Task: estimate the SevenNet-0 (machine-learned potential) result for monoclinic Pt2Ni6GeSi7 (space group Pm) (biaxial ε∥ = -2%, (001) plane).
Answer: volume 13.0 A^3/atom

Q: What does HSE06@PBE give for a sheet of HgNbSeS2?
A: The calculated minimum direct energy gap is 2.328 eV.

Q: What does PBE give for cubic BTO (space group Pm-3m) (with the lattice vectors of BaTaO3)?
A: The Poisson's ratio (Hill) is 0.205, the isotropic aggregate VP is 6.449 km/s, the polycrystalline transverse sound velocity is 3.927 km/s and the θD from the mean sound velocity is 536.3 K.
When unstrained BaTiO3 (P4mm) is measured, the Poisson's ratio is 0.3 (ceramic, poled, 5.55 g/cm3), the longitudinal speed of sound is 5.65 km/s (293 K, sample density 5.5 g/cm3) and the transverse speed of sound is 3160 m/s (298 K, poled ceramic, constant D (piezoelectrically stiffened)).

Task: estimate the LDA result for monoclinic Ge4N4OS (space group Cm) (biaxial ε∥ = -2%, (001) plane).
Answer: longest N–X distance (X = first-shell neighbor) 1.853 Å and strain perpendicular to the (001) plane 0.467 %